Computed values

According to r²SCAN+rVV10, Cs2SnHg2Te4 [C2/m] has a harmonic mean of the directional hole effective masses of 0.768 mₑ.
At the hybrid DFT (HSE06) level, ZrSnO4 [I41md] shows a harmonic mean of the directional hole effective masses of 1.716 mₑ and a mixing enthalpy with respect to P42/mnm SnO2 and P42/mnm ZrO2 of 34.28 meV per atom.
According to DFT (PBEsol), Mg3ZnCd2Se3Te3 [Cm] has a harmonic mean of the directional hole effective masses of 0.245 mₑ, a Hill-averaged shear modulus GH of 15.36 GPa, a VRH-averaged elastic modulus E of 41.33 GPa, a highest zone-center phonon frequency of the computed cell of 260.6 1/cm, a mixing enthalpy with respect to R3m MgCdSeTe and R3m MgZnSeTe of -1.537 meV per atom and a polycrystalline Poisson's ratio ν (Hill average) of 0.346.
At the r²SCAN+D3(BJ) level, CsRbAuCl [R3m] shows a harmonic mean of the directional hole effective masses of 3.168 mₑ.
At the DFT (r2SCAN) level, IrAsTe [Pca21] shows a harmonic mean of the directional hole effective masses of 0.345 mₑ.
At the r²SCAN+D3(BJ) level, C14N2H6SeS [P1] (remark: doubtful) shows a harmonic mean of the directional hole effective masses of 0.489 mₑ.
At the BEEF-vdW level, Sr2ScO3Cl [P4/nmm] shows a harmonic mean of the directional hole effective masses of 1.775 mₑ.
At the SOGGA level, NaLi2Rh3S6 [R-3] shows a harmonic mean of the directional hole effective masses of 1.229 mₑ, a Hill-averaged shear modulus GH of 38.59 GPa, a VRH-averaged elastic modulus E of 99.05 GPa, a highest zone-center phonon frequency of the computed cell of 366.0 1/cm, a mixing enthalpy with respect to P-3m1 LiRhS2 and P-3m1 NaRhS2 of 17.80 meV per atom and a polycrystalline Poisson's ratio ν (Hill average) of 0.283.